Calculated properties

amorphous SiO2 with 4.1 OH per nm², reaction O-SiH2(NHtBu)* + H2O → O-SiH2(OH)* + tBuNH2 (co-reactant's ligand exchange; following O-H* + SiH2(NHtBu)2 → O-SiH2(NHtBu)* + tBuNH2; the grafted Si is bonded to one O of the surface), 1.45 nm² cell by transition-state theory on rev-vdW-DF2//r2SCAN+rVV10 (remark: r2SCAN+rVV10 missed its lab check on barriers; a higher saddle may lie on the way; one patch of a glass that a learned potential made) -> log10[k(400 °C)/s⁻¹], starting from the adsorbed state 11.8
otherwise H-terminated Si(110), reaction Si2H6(g) → SiH3* + SiH3* (dissociative adsorption) at two bonded surface atoms (bare Si and bare Si), surface supercell of 1.25 nm² by transition-state theory on HSE06-D3(BJ)//r2SCAN+rVV10 with a ωB97M-V cluster correction (remark: r2SCAN+rVV10 missed its lab check on barriers) -> log10[k(800 °C)/s⁻¹], starting from the adsorbed state 9.8, log10[k(1000 °C)/s⁻¹], starting from the adsorbed state 10.2
H-covered 4H-SiC(000-1) with bilayer steps, reaction SiH2(g) + H* → SiH3* (insertion in a surface bond) at a surface Si atom at a step's edge, 2.62 nm² cell by transition-state theory on HSE06-D3(BJ)//r2SCAN+rVV10 (remark: not checked against measurements) -> log10[k(1100 °C)/s⁻¹], starting from the adsorbed state 11.8, log10[k(1350 °C)/s⁻¹], starting from the adsorbed state 11.9, log10[k(1600 °C)/s⁻¹], starting from the adsorbed state 12.0
otherwise clean Si(001)-2×1, with its top layer of Ge, reaction CH(CH3)2* → H* + C3H6(g) (β-hydride elimination; the group's β H atom goes to a surface Ge atom that is two bonds from its site) at the two atoms of one dimer (Ge-CH(CH3)2 and Ge-H), simulation cell of area 2.36 nm² by transition-state theory on RPBE//r2SCAN+rVV10 (remark: not checked against measurements; a spin crossing wasn't calculated; a state with two lone dangling bonds may have a lower, spin-polarized form; the products lie above the transition state) -> decimal log of the per-second rate constant for surmounting the reaction barrier at 400 °C 1.1, decimal log of the per-second rate constant for surmounting the reaction barrier at 600 °C 3.9, decimal log of the per-second rate constant for surmounting the reaction barrier at 800 °C 5.7, decimal log of the per-second rate constant for surmounting the reaction barrier at 1000 °C 6.9
hydroxylated monoclinic HfO2(001), with 7.6 bridging OH per nm², reaction O-H* + AlMe2(OiPr) → O-AlMe(OiPr)* + CH4 (first ligand exchange), simulation cell of area 1.06 nm² by transition-state theory on rev-vdW-DF2//r2SCAN+rVV10 (remark: r2SCAN+rVV10 missed its lab check on barriers) -> base-10 log of the elementary-step rate constant, in s⁻¹, from the adsorbed initial state at 100 °C 5.4, base-10 log of the elementary-step rate constant, in s⁻¹, from the adsorbed initial state at 200 °C 7.1, base-10 log of the elementary-step rate constant, in s⁻¹, from the adsorbed initial state at 300 °C 8.2, base-10 log of the elementary-step rate constant, in s⁻¹, from the adsorbed initial state at 400 °C 9.0